Simulation summary

Q: What does PBEsol give for Mo6Nb3W (Amm2) (remark: doubtful: it relaxed to a cell whose proportions differ from the given one's by over 8%)?
A: The longitudinal speed of sound in a polycrystal is 6.134 km/s, the transverse speed of sound in a polycrystal is 3.239 km/s and the elastic Debye temperature is 428.4 K.